Calculated properties

| Crystal | Symmetry | Method | Remark | Formation energy [eV/atom] |
|---|---|---|---|---|
| monoclinic PbCdSn2Se4 | P2/m | DFT-HSE06 | - | -0.48 |
| rhombohedral Ra4AsP3H4 | R3m | DFT-PBEsol | - | -0.66 |
| hexagonal TeAsCl | P63mc | GAM | doubtful: it includes the strain energy of another functional's geometry | -0.26 |
| orthorhombic LaY2In | Pmm2 | DFT-HSE06 | doubtful: it includes the strain energy of another functional's geometry | -0.26 |
| tetragonal TaRu3Al2 | P4/mmm | DFT-HSE06 | - | -0.90 |
| tetragonal Cd5OS4 | I-4m2 | DFT-PBEsol | - | -0.69 |
| rhombohedral MgCd3ZnTe5 | R3m | DFT-PBEsol | - | -0.46 |
| hexagonal BaZnSi | P63/mmc | PET-OMat-S (machine-learned potential) | - | -0.37 |
| rhombohedral KLuIn2Br6 | R3 | DFT-r2SCAN | - | -1.64 |
| orthorhombic Ba2MnO3 | Immm | DFT-HSE06 | - | -2.31 |
| Au2Ni2AsP | P4mm | DFT-r2SCAN | - | -0.02 |
| triclinic KGaSiSeS3 | P1 | DFT-r2SCAN | - | -0.97 |
| tetragonal CaAlIn5 | P4/mmm | DFT-HSE06 | doubtful: it includes the strain energy of another functional's geometry | -0.15 |
| tetragonal Al2BP2As | I-4m2 | DFT-PBEsol | - | -0.22 |
| monoclinic B2AsP | Cm | RPA@r2SCAN | - | -0.31 |
| Ba2AuN | R3m | DFT-HSE06 | doubtful: it includes the strain energy of another functional's geometry | -0.53 |